r2SCAN+rVV10 gives initially unpassivated silver (100) surface with bromine adsorbed to an areal density of 9.0 atoms/nm² (1.33 nm² surface cell) (remark: a rebuilt layer, which a real surface needn't reach; from a provisional projection) a back-bond strength as mean ICOHP before modification, Ag–Ag bonds that stay intact at surface Ag bonding to 2 added Br of -0.64 eV and a post-modification mean ICOHP of surviving Ag-Ag back bonds at surface Ag bonded to 2 added Br of -0.58 eV.